SiClCH₃(ads) on IrSi(011) (b < a < c setting) with outermost Si layer / rev-vdW-DF2 (remark: this method missed its lab check; some starts fell apart, so it may be short-lived) / formation energy (against CH4(g), SiH4(g), HCl(g) and H2(g)): -2.28 eV
silicon substituted for carbon near the interface of SiO₂ with the (1-100) face of 4H-SiC, 0.2 Å into the amorphous SiO2 from interface 1, at a site bonded to 1 O + 3 Si, Fermi level at the VBM of 4H-SiC, against Si and graphite / DFT-r2SCAN (remark: one site in one model; not checked against measurements) / formation energy (charge +1): 0.30 eV / formation energy (charge 0): 0.54 eV / formation energy (charge -1): 3.64 eV / formation energy (charge -2): 7.17 eV
MoBr on Si-terminated Mo₅Si₃(110) / rev-vdW-DF2 (remark: this method missed its lab check) / formation energy (against Mo(s), HBr(g) and H2(g)): -0.70 eV
CH₂N on the (111) surface of rhodium / RPBE//rev-vdW-DF2 (remark: the same calculation in rev-vdW-DF2 missed its lab check) / formation energy (against CH4(g), NH3(g) and H2(g)): 1.88 eV
NH adsorbed on Si-terminated tetragonal MoSi2(112) precovered with 16.9 Si per nm², 1.24 nm² cell / rev-vdW-DF2 (remark: this method missed its lab check on clean surfaces; the surface itself rearranges; the layer rearranges into a lower form than its reference) / formation energy (against NH3(g) and H2(g)): -1.13 eV / change in adsorption energy from the clean surface (positive if weaker): -0.53 eV
atomic Al adsorbed on Al/Ni-terminated NiAl(110) precovered with 12.2 Al per nm², 1.64 nm² surface supercell / r2SCAN+rVV10//rev-vdW-DF2 (remark: the same calculation in rev-vdW-DF2 missed its lab check on clean surfaces; the surface itself rearranges) / formation energy (against Al(s)): -0.48 eV
AlBrI on Al-terminated Al₃Ta(110) / RPBE//rev-vdW-DF2 (remark: the same calculation in rev-vdW-DF2 missed its lab check) / formation energy (against Al(s), HBr(g), HI(g) and H2(g)): -2.70 eV
nitrogen substituting for oxygen in amorphous indium gallium zinc oxide (In:Ga:Zn = 2:1:3), O site with Zn–O = 1.89 Å and In–O = 2.05, 2.12 Å before defect formation, EF = E_CBM, chemical potentials from ½N₂ and ½O₂ / DD-PBE0 (remark: a learned potential made the glass; not checked against measurements, and a related check on crystals missed; a single hole may be bound too weakly; one site in one model) / formation energy (charge 0): 4.63 eV
CH₂N adsorbed on the Mo/N-terminated (001) surface of β-Mo₂N / rev-vdW-DF2 (remark: this method missed its lab check) / formation energy (against CH4(g), NH3(g) and H2(g)): 0.33 eV
CH₃C on Si-terminated NbSi₂(10-12) / r2SCAN+rVV10//rev-vdW-DF2 (remark: the same calculation in rev-vdW-DF2 missed its lab check) / formation energy (against CH4(g) and H2(g)): 1.51 eV
Ti(CH3NCH2) adsorbed on Si-terminated C54-TiSi2(111) / rev-vdW-DF2 (remark: this method missed its lab check) / formation energy (against Ti(s), CH4(g), NH3(g) and H2(g)): 1.01 eV
PH on Si-terminated CoSi₂(111) / r2SCAN+rVV10//rev-vdW-DF2 (remark: the same calculation in rev-vdW-DF2 missed its lab check) / formation energy (against PH3(g) and H2(g)): -1.02 eV
CH₃C(O)₂CHC(CH₃)O on the (211) surface of iridium / optB88-vdW//rev-vdW-DF2 (remark: the same calculation in rev-vdW-DF2 missed its lab check) / formation energy (against CH4(g), H2O(g) and H2(g)): 4.03 eV
cyclo[C(CHCH2)CHCHCHCH] adsorbed on Ru(10-11) / rev-vdW-DF2 (remark: this method missed its lab check) / formation energy (against CH4(g) and H2(g)): 4.54 eV
Sc(CH3NC(CH3)NCH2)Cp2 adsorbed on Sc/Si-terminated ScSi(010) (axes c < a < b) / optB88-vdW//rev-vdW-DF2 (remark: the same calculation in rev-vdW-DF2 missed its lab check; the program warned about an electronic state) / formation energy (against Sc(s), CH4(g), NH3(g) and H2(g)): 9.90 eV
molecule of N₂ occupying an interstice in an amorphous oxide of In and Zn in the atomic ratio 5:1, at a site next to a void, relaxing in charge state 0 to molecular N₂ with one N not bonded to any metal and the other bonded to In at 2.56 Å, Fermi level at the CBM, relative to N₂ gas / DFT-HSE06 (remark: a learned potential made the glass; not checked against measurements; without dispersion; one site in one model) / formation energy (charge 0): 1.31 eV
CH₃N(C)CH₂C(CH₂)O on the (111) surface of nickel / RPBE//rev-vdW-DF2 (remark: the same calculation in rev-vdW-DF2 missed its lab check) / formation energy (against CH4(g), NH3(g), H2O(g) and H2(g)): 7.59 eV
interstitial F in amorphous In-Ga-Zn oxide (In:Ga:Zn = 2:3:1), at a site where it rests at charge -1 as a fluoride ion, with F bonded to Zn at 2.10 Å, In at 2.18 Å, In at 2.55 Å, In at 2.63 Å, Fermi level at the conduction band minimum, against ½F2 / HSE06 (relaxed in HSE06) (remark: a learned potential made the glass; not checked against measurements; one site in one model) / formation energy (charge -1): -3.18 eV
CH₂CH on the (110) surface of molybdenum / optB88-vdW//rev-vdW-DF2 (remark: the same calculation in rev-vdW-DF2 missed its lab check; some starts fell apart, so it may be short-lived) / formation energy (against CH4(g) and H2(g)): 0.88 eV
nitrogen substituting for oxygen in amorphous InGaZnO₄ generated with a cooling rate of 3 K/ps, nearest neighbors of the original O atom: Ga (1.85 Å), Zn (1.97 Å), Zn (2.14 Å), In (2.21 Å), EF = EC, vs. ½N₂ and ½O₂ / HSE06 (relaxed in HSE06) (remark: a learned potential made the glass; not checked against measurements, and a related check on crystals missed; one site in one model) / formation energy (charge 0): 4.67 eV / formation energy (charge -1): 3.67 eV
CCHC on Al-terminated Al₃Ti(110) / RPBE//rev-vdW-DF2 (remark: the same calculation in rev-vdW-DF2 missed its lab check) / formation energy (against CH4(g) and H2(g)): 5.06 eV
Zr(CH3)2 adsorbed on Si-terminated ZrSi2(021) (axes c < a < b) / optB88-vdW//rev-vdW-DF2 (remark: the same calculation in rev-vdW-DF2 missed its lab check) / formation energy (against Zr(s), CH4(g) and H2(g)): 0.05 eV
substitutional H on an O site in amorphous indium zinc oxide (In/Zn = 1/3), mean over 3 sites with 4 Zn around the site, Fermi level at the conduction band minimum, against ½O2 and ½H2 / DFT-HSE06 (remark: a learned potential made the glass; not checked against measurements) / formation energy (charge +1): 3.06 eV
Ru(Me-amd)(CO)2 adsorbed on Al-terminated RuAl(100), Me-amd: N,N'-dimethylacetamidinate / r2SCAN+rVV10//rev-vdW-DF2 (remark: the same calculation in rev-vdW-DF2 missed its lab check; some starts fell apart, so it may be short-lived) / formation energy (against Ru(s), CH4(g), NH3(g), H2O(g) and H2(g)): 6.21 eV
N on O's site in amorphous In-Ga-Zn oxide (In:Ga:Zn = 1:1:2), at an O site originally bonded to Ga at 1.84 Å, Ga at 1.88 Å, Zn at 1.97 Å, Fermi level at the conduction band minimum, against ½N2 and ½O2 / HISS (remark: a learned potential made the glass; not checked against measurements, and a related check on crystals missed; one site in one model) / formation energy (charge -1): 3.56 eV
near-interface oxygen vacancy in a-HfO₂/a-InGa₃Zn₂O₈, distance to interface 1 = 2.5 Å, in a-InGa₃Zn₂O₈, neighbors 2 × Ga, 1 × In, EF − E_VBM(a-InGa₃Zn₂O₈) = 0, μ from the O₂ molecule / HISS (remark: one site in one model; not converged with the cell's size; not checked against measurements) / formation energy (charge +1): 0.59 eV
nitrogen substituting for oxygen in amorphous indium gallium zinc oxide (In:Ga:Zn = 1:4:1), original site bonds O–Ga 1.91 Å, O–Zn 1.92 Å, O–In 2.44 Å, EF = E_CBM, chemical potentials from ½N₂ and ½O₂ / HSE06 (relaxed in HSE06) (remark: a learned potential made the glass; not checked against measurements, and a related check on crystals missed; one site in one model) / formation energy (charge +1): 5.39 eV / formation energy (charge 0): 4.36 eV / formation energy (charge -1): 3.24 eV
interstitially incorporated H close to where an amorphous HfO₂ film meets a single layer of MoS₂, 0.3 Å into the monolayer MoS2 from interface 1, bonded to 1 O at charge +1, bonded to 1 Hf at charge -1, Fermi level at the VBM of monolayer MoS2, against H2 molecules / r2SCAN+rVV10 (remark: one site in one model; not checked against measurements) / formation energy (charge +1): -2.14 eV / formation energy (charge 0): 1.46 eV
Hf(NH)* on Hf/N-terminated HfN(100) / r2SCAN+rVV10//rev-vdW-DF2 (remark: the same calculation in rev-vdW-DF2 missed its lab check; the program warned about an electronic state) / formation energy (against Hf(s), NH3(g) and H2(g)): -0.04 eV
cyclo[CH(SiH2)CHCHCHCH] adsorbed on Co/Si-terminated CoSi(100) / r2SCAN+rVV10//rev-vdW-DF2 (remark: the same calculation in rev-vdW-DF2 missed its lab check; the slab's lower magnetic state isn't used) / formation energy (against SiH4(g), CH4(g) and H2(g)): 3.81 eV
interstitial fluorine in amorphous indium gallium oxide (In:Ga = 1:2), fluoride site in the -1 state, F–cation distances 1.95 Å (Ga) and 2.13 Å (In), EF at the CB edge, ref. ½F₂ / DFT-HSE06 (remark: a learned potential made the glass; not checked against measurements; one site in one model) / formation energy (charge -1): -2.90 eV
AlH2Cp adsorbed on Al-terminated γ-TiAl(110) / r2SCAN+rVV10//rev-vdW-DF2 (remark: the same calculation in rev-vdW-DF2 missed its lab check; a bond is so stretched that an adsorbate may be little more than its pieces; some starts fell apart, so it may be short-lived; the slab's lower magnetic state isn't used) / formation energy (against AlH2Cp(g)): -2.47 eV / formation energy (against Al(s), CH4(g) and H2(g)): 4.94 eV